Simulation summary

Au2Ag2SnBi (I4mm), (100) surface, 6.2 Å film; SG4 (remark: doubtful); work function 4.12 eV
rhombohedral Pd6Ba2GeAs (R-3m), (11-20)-oriented surface, 6.7 Å film; r²SCAN; mean NN distance 2.604 Å; film thickness (nucleus to nucleus) 5.613 Å; shortest nearest-neighbor distance 2.453 Å
TiPt3CuAg (Pm); PBEsol+DMFT; highest long-lived on-site d-electron moment in the paramagnetic (PM) phase 0.094 μB; maximum equal-time d-shell moment 1.556 μB; quasiparticle mass renormalization 1.056
Ga2BP2Sb (F222); r²SCAN; theoretical VBM–CBM gap 0.00 eV
trigonal In2NP (P3m1), neutral nitrogen vacancy (site 3 of 3), 36-atom cell, from the pure elements; r²SCAN; E_form 0.69 eV
hexagonal PbZnYb (P63mc); GGA-PBEsol (remark: doubtful); D(E) averaged from about 0.2 eV below to about 0.2 eV above EF 1.421 states/eV per atom
tetragonal Cr2CeCSi2 (P4/mmm), neutral cerium vacancy, 24-atom cell; GGA-PBEsol; mean radial displacement of the defect's first coordination shell (positive outward) -0.018 Å; largest displacement of a host atom 0.071 Å
orthorhombic CuScBaTe3 (Cmcm), neutral scandium interstitial, 36-atom cell; BEEF-vdW (remark: doubtful: the moment doesn't fit the electron count, so bands are partly filled on this k-mesh); total spin magnetic moment of the cell 1.596 μB; largest atomic spin magnetic moment 0.502 μB
cubic CoRh7 (Fm-3m), neutral cobalt vacancy, 32-atom cell; PBEsol+DMFT (remark: not the ground state); highest long-lived on-site d-electron moment in the paramagnetic (PM) phase 1.392 μB; maximum equal-time d-shell moment 1.890 μB
orthorhombic Ru2Lu3Ge3 (Cmcm), (110)-oriented surface, 7.8 Å film; GGA-PBEsol; E_surf 1.91 J/m^2
tetragonal Al2Zn2Sr (I4/mmm), (100)-oriented surface, 6.3 Å film; r²SCAN; work function 3.55 eV
trigonal lead borophosphate (P3121), neutral oxygen interstitial, 24-atom cell; r²SCAN; largest displacement of a host atom 0.740 Å
orthorhombic Zr3SiO (Cmcm), (100)-oriented surface, 7.0 Å film; HSE12s; work function 3.07 eV
monoclinic ZrHf3MgN5 (Cm); GGA-PBEsol; ΔEf -1.86 eV atom⁻¹
tetragonal GaInNa2S4 (I-4); HSEsol; hole effective mass mh* harmonically averaged over directions 0.670 m_0
monoclinic gallium(III) selenide (C2/m), freestanding sheet, 1 layer; r²SCAN; hole effective mass mh* harmonically averaged over directions 0.384 m_0
rhombohedral Cd3Mg2S4Se (R3m), (11-20)-oriented surface, 6.2 Å film; PET-OMAD-S (machine-learned potential); E_surf 0.49 J/m^2
tetragonal ZnRuZr2 (P4/mmm), (110)-oriented surface, 11.5 Å film; HSE; D(E) averaged from about 0.2 eV below to about 0.2 eV above EF 0.410 states/eV per atom
Ti4IrRh (P4/mmm), neutral Ti vacancy (next to 1 Ir, 4 Rh and 9 Ti), 24-atom cell; LDA; D(E) averaged from about 0.4 eV below to about 0.4 eV above EF 0.876 states/eV per atom
rhombohedral Sb2SSe2 (R-3m), freestanding sheet, 2 layers; r2SCAN+D4; ionisation energy 5.37 eV
NbO-type tungsten mononitride, neutral tungsten vacancy, 48-atom cell; r²SCAN; mean radial displacement of the defect's first coordination shell (positive outward) 0.006 Å; largest displacement of a host atom 0.083 Å
Sr2Rh2Ga3 (C2/m), Ru substituting for Rh, 1 in 8; GGA-PBEsol (remark: doubtful: the cells may differ in a second way, such as a distortion that only some of them made, so their differences needn't come from the stated change); D(E) averaged from about 0.4 eV below to about 0.4 eV above EF 0.453 states/eV per atom
MnNi5 (Cmmm), (010) surface, 5.2 Å film; LDA (remark: doubtful: it includes the strain energy of another functional's geometry); E_surf 3.04 J/m^2
RhTeBr (P3m1); LDA+SOC; hole effective mass mh* harmonically averaged over directions 0.929 m_0; Hill-averaged shear modulus GH 17.84 GPa; Young's modulus E in the Hill approximation 45.96 GPa; c11 105.8 GPa; c12 39.80 GPa
monoclinic AlVO3 (P21/m), (100)-oriented surface, 19.6 Å film; r2SCAN+D3(BJ) (remark: not the ground state); CBM depth below vacuum 4.14 eV
orthorhombic EuBrI (Pnma), neutral bromine vacancy, 24-atom cell; GGA-PBEsol; total spin magnetic moment of the cell 57 μB; largest atomic spin magnetic moment 6.985 μB
Ba2TiRuO6 (I4/mmm); SCAN+rVV10; D(E) averaged from about 0.4 eV below to about 0.4 eV above EF 0.225 states/eV per atom; spin polarization ratio near the Fermi energy -98.54 %; largest atomic spin magnetic moment 1.384 μB
monoclinic Mn2TiS6 (C2/m), freestanding sheet, 1 layer; rVV10; ΔEf -0.85 eV atom⁻¹
cubic FeCo (Pm-3m), (110)-oriented surface, 5.9 Å film; HSE; theoretical VBM–CBM gap 0.00 eV; vs experiment: bulk FeCo (phase not stated): band gap 0 eV (metallic, no gap)
tetragonal Al2Co3Ta (P4/mmm); HSE; theoretical VBM–CBM gap 0.00 eV
cubic ZnCu4Zr (F-43m), neutral zirconium vacancy, 24-atom cell, from the pure elements; r2SCAN+D3(BJ)-ATM; E_form 2.83 eV
orthorhombic Si2CN4 (Aea2), iridium-on-silicon substitution, 12.5% Ir; MS-B86bl; total spin magnetic moment of the cell 1 μB; largest atomic spin magnetic moment 0.492 μB